Computed values

Hf<sub>2</sub>ZrS<sub>2</sub>Se<sub>4</sub> (C2/m, no. 12), -3% biaxial strain in the (001) plane, other dimensions held / optB88-vdW / computed minimum vertical band gap: 0.496 eV